Q: What does PBEsol give for BeBrCl3Cu2 (Cm)?
A: The reciprocal of the direction-averaged inverse hole effective mass is 1.550 m_e, the Hill-averaged shear modulus G_H is 13.66 GPa, the Young's modulus (Voigt–Reuss–Hill average) is 35.95 GPa, the Γ-point frequency of the computational cell's topmost phonon branch is 538.0 cm⁻¹, the energy of mixing ΔE_mix (reference states: BeCu2Cl4 and BeCu2Br4, both in space group I-42m) is 2.347 meV atom⁻¹ and the Poisson's ratio (Voigt–Reuss–Hill average) is 0.316.

Task: estimate the mBEEF result for BaCsRbS4Th (P2/m) (remark: doubtful).
Answer: reciprocal of the direction-averaged inverse hole effective mass 1.058 m_e

Q: What does PBEsol give for CaCs2MgP2 (P-4m2)?
A: The reciprocal of the direction-averaged inverse hole effective mass is 1.580 m_e, the Hill-averaged shear modulus G_H is 15.68 GPa, the Young's modulus (Voigt–Reuss–Hill average) is 38.84 GPa, the elastic stiffness coefficient c11 is 54.78 GPa and the elastic stiffness coefficient c12 is 14.15 GPa.

Task: estimate the r2SCAN result for Cd2PbS2Se (Cm).
Answer: reciprocal of the direction-averaged inverse hole effective mass 1.231 m_e and Γ-point frequency of the computational cell's topmost phonon branch 286.1 cm⁻¹

Task: estimate the LDA result for K2MgS4Si (I-42m).
Answer: reciprocal of the direction-averaged inverse hole effective mass 1.336 m_e

Task: estimate the PBEsol result for AlB2LuO6 (R-3) (remark: doubtful).
Answer: reciprocal of the direction-averaged inverse hole effective mass 1.274 m_e

Task: estimate the r2SCAN result for Al5InP6 (P3m1).
Answer: reciprocal of the direction-averaged inverse hole effective mass 0.413 m_e

Q: What does optB86b-vdW give for Al2Ga2SnAs2Se (C2) (remark: doubtful)?
A: The reciprocal of the direction-averaged inverse hole effective mass is 0.199 m_e.

Task: estimate the r2SCAN+rVV10 result for CdMgSe2TeZn (Pm).
Answer: reciprocal of the direction-averaged inverse hole effective mass 0.356 m_e and energy of mixing ΔE_mix (reference states: MgCdZnTe3 and MgCdZnSe3, both in space group R3m) 11.46 meV atom⁻¹

Q: What does rVV10 give for GeSbScSe (P3m1) (remark: doubtful: the gap is so narrow that the bands may be inverted)?
A: The reciprocal of the direction-averaged inverse hole effective mass is 0.982 m_e.

Task: estimate the r2SCAN result for Li2GaF5 (P4/mmm) (remark: doubtful).
Answer: reciprocal of the direction-averaged inverse hole effective mass 2.817 m_e

Task: estimate the PBEsol result for La4O4STe (Cmmm) (remark: doubtful).
Answer: reciprocal of the direction-averaged inverse hole effective mass 0.603 m_e

Task: estimate the LDA result for AlMgPSe (R3m).
Answer: reciprocal of the direction-averaged inverse hole effective mass 0.375 m_e

Task: estimate the WC result for AlCdInS4 (I-4).
Answer: reciprocal of the direction-averaged inverse hole effective mass 0.821 m_e

Q: What does rVV10 give for Bi2K2O2SSe (P4mm)?
A: The reciprocal of the direction-averaged inverse hole effective mass is 1.040 m_e.

Q: What does r2SCAN+D3(BJ) give for Sn2ZrS4Se2 (P3m1)?
A: The reciprocal of the direction-averaged inverse hole effective mass is 0.349 m_e.

Q: What does r2SCAN give for Mg2SiTeSe3 (Cm)?
A: The reciprocal of the direction-averaged inverse hole effective mass is 0.991 m_e, the Γ-point frequency of the computational cell's topmost phonon branch is 422.3 cm⁻¹ and the energy of mixing ΔE_mix (reference states: Mg2SiSe4 and Mg2SiTe4, both in space group I-42m) is 8.751 meV atom⁻¹.

Q: What does r2SCAN give for PbSn2ZnSe4 (Cm)?
A: The reciprocal of the direction-averaged inverse hole effective mass is 0.422 m_e and the Γ-point frequency of the computational cell's topmost phonon branch is 218.7 cm⁻¹.

Q: What does r2SCAN give for CaCd2Se4Zn (R3m)?
A: The reciprocal of the direction-averaged inverse hole effective mass is 0.526 m_e.

Task: estimate the LDA+U result for LaInCu2O4 (P-3m1) (remark: doubtful).
Answer: reciprocal of the direction-averaged inverse hole effective mass 3.072 m_e

Task: estimate the r2SCAN+D3(BJ)-ATM result for ordered Sr0.5Ca0.5BiO3 (R3).
Answer: reciprocal of the direction-averaged inverse hole effective mass 2.451 m_e, Γ-point frequency of the computational cell's topmost phonon branch 619.7 cm⁻¹ and energy of mixing ΔE_mix (reference states: CaBiO3 and SrBiO3, both in space group R3) -21.95 meV atom⁻¹

Q: What does r2SCAN give for Ga3Li3PdPt2Zr3 (Imm2) (remark: doubtful)?
A: The reciprocal of the direction-averaged inverse hole effective mass is 0.776 m_e.

Q: What does LDA give for HgMg6Se3Te4 (R3m)?
A: The reciprocal of the direction-averaged inverse hole effective mass is 0.240 m_e.

Q: What does r2SCAN+D3(BJ) give for In4BiSb3S4 (P1)?
A: The reciprocal of the direction-averaged inverse hole effective mass is 0.566 m_e, the Γ-point frequency of the computational cell's topmost phonon branch is 290.4 cm⁻¹ and the energy of mixing ΔE_mix (reference states: InSbS and InBiS, both in space group C2/m) is -0.588 meV atom⁻¹.

Task: estimate the optPBE-vdW result for F6NO2Ru (Cmmm) (remark: doubtful).
Answer: reciprocal of the direction-averaged inverse hole effective mass 6.067 m_e

Q: What does BEEF-vdW give for Ba2ClGaO3 (P4/nmm)?
A: The reciprocal of the direction-averaged inverse hole effective mass is 1.734 m_e.

Task: estimate the LDA result for Al2Br6Pb (R3).
Answer: reciprocal of the direction-averaged inverse hole effective mass 0.944 m_e, Hill-averaged shear modulus G_H 6.00 GPa, Young's modulus (Voigt–Reuss–Hill average) 15.39 GPa, elastic stiffness coefficient c11 23.25 GPa and elastic stiffness coefficient c12 6.70 GPa

Q: What does TM give for LaMg2O6Ta (C2/m) (remark: doubtful)?
A: The reciprocal of the direction-averaged inverse hole effective mass is 1.668 m_e.

Q: What does r2SCAN give for C2N6SiY2 (C2/m) (remark: doubtful)?
A: The reciprocal of the direction-averaged inverse hole effective mass is 1.363 m_e.

Task: estimate the PBEsol result for Ba2CaSbBr2Cl (P4/mmm).
Answer: reciprocal of the direction-averaged inverse hole effective mass 0.258 m_e, Hill-averaged shear modulus G_H 15.60 GPa, Young's modulus (Voigt–Reuss–Hill average) 39.31 GPa, elastic stiffness coefficient c11 61.45 GPa and elastic stiffness coefficient c12 6.22 GPa

Task: estimate the rSCAN result for SrMg5N2Sb2 (I4/mmm).
Answer: reciprocal of the direction-averaged inverse hole effective mass 0.159 m_e

Task: estimate the LDA result for O3S3Sc4 (C2).
Answer: reciprocal of the direction-averaged inverse hole effective mass 0.635 m_e